First-principles data

formula  symmetry  case  method  remark  result
O vacancy near the amorphous SiO₂/amorphous InGaZnO₄ interface (model 2)  -  6.4 Å into the amorphous InGaZnO4 from interface 2, total charge 0, reaction: the O vacancy + H2 → 2 H on its cations  HSE  one path at one site in one model; an end point may not be fully relaxed; not checked against measurements  final-state energy on the reaction path, measured from the unreacted neutral site and isolated H₂ 0.51 eV
gallium dangling bond back-bonded to three nitrogen atoms near the interface of Al₂O₃ with the (0001) surface of Al₀.₂₅Ga₀.₇₅N  -  0.9 Å into the Al0.25Ga0.75N from interface 1, the Ga face, (0001), of Al0.25Ga0.75N against Al2O3, total charge 0, reaction: Ga-H + H2O → Ga-OH + H2  r2SCAN+rVV10  one path at one site in one model; not checked against measurements  activation barrier in the forward direction 0.77 eV
ordered Hf₀.₅Zr₀.₅O₂  Pc  O monovacancy, 2Hf+2Zr-coordinated O site (mean 2.19 Å), net spin polarization 1 μB in the +1 charge state and 0 μB in the 0 charge state, +1 state taken in its metastable configuration  HSE  such barriers missed their lab check, and real ones can be far lower  classical thermal barrier for electron capture from the 1D configuration-coordinate model, starting charge state +1 0.21 eV; Marcus activation energy for electron capture by the defect in charge state +1 0.17 eV
single gas-phase pair of neutral Ge and Hf atoms  -  lowest-energy state found, with respect to the isolated atoms  scalar-relativistic ωB97M-V  not checked against measurements  interatomic potential at 0.35 Å 8033.2 eV; interatomic potential at 0.4 Å 5421.4 eV; interatomic potential at 0.45 Å 3795.6 eV; interatomic potential at 0.5 Å 2728.3 eV; interatomic potential at 0.6 Å 1457.0 eV; interatomic potential at 0.7 Å 797.3 eV